Simulation summary

HSE06-D3(BJ)//r2SCAN+rVV10 run on β-ZrF4(100) with one additional formula unit of ZrF4, reaction Zr(HCOO)3* + F* + HCOOH(g) → Zr(HCOO)4* + HF(g) at the added Zr atom (originally bonded to 6 F), A = 1.54 nm² per surface cell (remark: not checked against measurements) finished: reaction energy of the ligand's uptake = 0.15 eV
ωB97M-V//r2SCAN+rVV10 run on (2×1)-reconstructed Si0.5Ge0.5(100) surface with each dimer atom capped by a single hydrogen atom, reaction Si-H* + SiCl4 → Si-SiCl3* + HCl (ligand exchange on a hydrogen-ended surface), lateral cell area of 1.22 nm² (remark: not checked against measurements; one random arrangement of the alloy) finished: adsorption energy before reaction (negative if bound) = -0.39 eV, reaction energy (from the separated reactants to the separated products) = 0.40 eV, reaction energy (from the separated reactants to the adsorbed products, before desorption) = 0.23 eV, desorption energy of the gaseous product = 0.18 eV
LAK on r2SCAN geometries run on amorphous In-Zn oxide (In:Zn = 5:1), In atom (bonded to 6 O at 2.09 to 2.43 Å), defect-free, quenched sample 4 (remark: such values missed their lab check, which had only other elements; a learned potential made the glass) finished: quadrupole coupling C_Q of ¹¹⁵In = 102 MHz
HSE06 run on GaN, pair made of a B atom occupying a Ga lattice site and a Ga vacancy, minimum-energy configuration at every charge state (remark: not checked against measurements) finished: relaxation volume (charge -2, Fermi level at the valence band top) = -9.3 Å³, relaxation volume (charge -2, Fermi level at the conduction band bottom) = -21.5 Å³, slope of the formation energy with tensile biaxial strain in the (001) plane (charge -2, Fermi level at the valence band top) = 197 meV/%, slope of the formation energy with tensile strain under uniaxial stress along [100] (charge -2, Fermi level at the valence band top, minimum over orientations) = 33 meV/%, slope of the formation energy with tensile strain under uniaxial stress along [100] (charge -2, Fermi level at the valence band top, maximum over orientations) = 89 meV/%
PBEsol run on W (space group Im-3m), randomly distributed substitutional I on W sites, 3.0 defects per 100 lattice sites finished: density of states at the Fermi level = 0.46 states/(eV atom)
r2SCAN+rVV10//rev-vdW-DF2 run on adsorbed Si3H8 → adsorbed SiH3SiH2SiH2 + adsorbed H on Ni/Si-terminated NiSi(111) bearing 1.9 Me-amd ligands per nm², 1.54 nm² cell, Me-amd: N,N'-dimethylacetamidinate (remark: the same calculation in rev-vdW-DF2 missed its lab check on clean surfaces' barriers; the layer rearranges into a higher form than its reference, and a lower one may exist; an adsorbed state may be short-lived; it may split as it lands; the search may have missed a lower arrangement of the layer; the saddle is mainly another motion than the bond's breaking; a reactant or product has no intact minimum) finished: activation barrier from the adsorbed reactant = 0.27 eV
RPBE run on P substituting for Si at the coincidence interface of Si-terminated CoSi2(111) with Ti(0001), one solute atom per 0.86 nm², matched at 7:12 surface cells, rotated by 10.9°, Ti strained by -2.2% and -2.2% (remark: the same calculation in r2SCAN missed its lab check; an idealized interface, with no sites tried inside the Ti; the partner has distorted; the fracture surfaces are metastable; the interface was relaxed in a higher electronic state; the conductor would break within itself first) finished: Rice-Wang change in the work of separation per solute atom (negative if embrittling) (solute on the Ti fracture surface) = -0.39 eV
r2SCAN on HSE06 geometries run on HfSiO4 (space group I41/amd), Sb on Hf's site, charge 0, spin 1/2, about D2d symmetry, nucleus: O with 1 Si at 1.62 Å and 2 Hf at 2.11 to 2.27 Å, 4.54 Å from the atom with the most spin, mean of 4 alike (remark: this charge is never the stable one; the sign means little, as η is near 1) finished: quadrupole coupling eQVzz/h of ¹⁷O = -2.70 MHz